Simulation summary

r2SCAN gives the (010) surface of CoTe2 in Pnnm (12.4 Å film) a near-Fermi-level density of states (DOS, window half-width ≈ 0.2 eV) of 0.378 states/eV per atom.
PBEsol gives a (110)-oriented FeRu2Si surface in Fm-3m (6.3 Å thin film) a near-Fermi-level density of states (DOS, window half-width ≈ 0.2 eV) of 0.953 states/eV per atom, a spin polarization around the Fermi energy of 5.48 % and a largest local magnetic moment (spin contribution) of 2.957 μB.
PBE+D3(BJ) predicts that a two-dimensional (2D) nanosheet of Hg2PBr in R3m (2-layer stack) has a near-Fermi-level density of states (DOS, window half-width ≈ 0.2 eV) of 0.134 states/eV per atom.
LDA gives a (100)-oriented NiRhAs surface in P4/nmm (3.6 Å thin film) a near-Fermi-level density of states (DOS, window half-width ≈ 0.2 eV) of 0.848 states/eV per atom.
PBE predicts that the (111) facet of NiSi2 (nickel disilicide) in Fm-3m (9.4 Å thin film) has a near-Fermi-level density of states (DOS, window half-width ≈ 0.2 eV) of 0.350 states/eV per atom.
PBE gives Al5Ni in Cmmm a near-Fermi-level density of states (DOS, window half-width ≈ 0.2 eV) of 0.447 states/eV per atom.
r2SCAN gives a (100)-oriented MnP-type ruthenium monophosphide surface (5.5 Å thin film) a near-Fermi-level density of states (DOS, window half-width ≈ 0.2 eV) of 1.006 states/eV per atom.
LDA+SOC gives the (0001) facet of Ru (elemental ruthenium) (6.4 Å thin film) a near-Fermi-level density of states (DOS, window half-width ≈ 0.2 eV) of 0.958 states/eV per atom.
PBE gives a (010)-oriented WTaO4 surface in Cmmm (10.6 Å thin film) (remark: doubtful) a near-Fermi-level density of states (DOS, window half-width ≈ 0.2 eV) of 0.444 states/eV per atom.
PBE gives the (110) surface of HfTaSi in Fmmm (6.7 Å film) a near-Fermi-level density of states (DOS, window half-width ≈ 0.2 eV) of 0.996 states/eV per atom.
WC gives the (10-10) surface of hcp Cd in P63/mmc (12.7 Å film) (remark: doubtful) a near-Fermi-level density of states (DOS, window half-width ≈ 0.2 eV) of 0.383 states/eV per atom.
PBEsol gives Ni3Sn in P63/mmc (remark: doubtful) a near-Fermi-level density of states (DOS, window half-width ≈ 0.2 eV) of 0.640 states/eV per atom.